{"compound": "Mg2Cr5S7", "space_group": "P1, no. 1", "method": "DFT-r2SCAN", "calculated density [g cm⁻³]": 3.74, "energy above the convex hull of competing phases [meV atom⁻¹]": 64, "cohesion energy [eV per atom]": 4.02, "electronic density of states at the Fermi level N(EF) [per eV per atom]": 0.12}
{"compound": "Y2Ni5Cu5", "space_group": "Pmmm, no. 47", "method": "DFT-r2SCAN", "formation energy from the elements [eV per atom]": -0.2}
{"compound": "Hf2Mo3Re", "space_group": "P6_3/mmc, no. 194", "method": "DFT-r2SCAN", "magnetic moment [Bohr magnetons per atom]": 0.0}
{"compound": "ZnO", "space_group": "F-43m, no. 216", "method": "DFT-r2SCAN", "calculated density [g cm⁻³]": 5.73, "energy above the convex hull of competing phases [meV atom⁻¹]": 9, "cohesion energy [eV per atom]": 3.78, "experiment": "ZnO (P63mc): cohesive energy = 3.8 eV per atom (heat of atomization, solid oxide); ZnO (zincite, P63mc): density = 5.7 g/cm³"}
{"compound": "CrCo", "space_group": "P4/mmm, no. 123", "method": "DFT-PBE", "magnetic moment [Bohr magnetons per atom]": 0.0}
{"compound": "MgZrRu2", "space_group": "Fm-3m, no. 225", "method": "DFT-r2SCAN", "calculated density [g cm⁻³]": 8.24, "energy above the convex hull of competing phases [meV atom⁻¹]": 98, "cohesion energy [eV per atom]": 5.32, "electronic density of states at the Fermi level N(EF) [per eV per atom]": 0.84}
{"compound": "CoRhIn2", "space_group": "P4/mmm, no. 123", "method": "DFT-PBE", "site magnetic moment (max.) [μ_B]": 0.85, "μ0M [T]": 0.00, "absolute spin polarisation at the Fermi level [%]": 0.0, "E(lowest non-FM order) − E(FM) [meV per magnetic atom]": -5}
{"compound": "Mn4Co5Sn", "space_group": "R-3m, no. 166", "method": "DFT-PBE", "calculated density [g cm⁻³]": 8.52, "energy above the convex hull of competing phases [meV atom⁻¹]": 17, "cohesion energy [eV per atom]": 4.41, "electronic density of states at the Fermi level N(EF) [per eV per atom]": 0.64}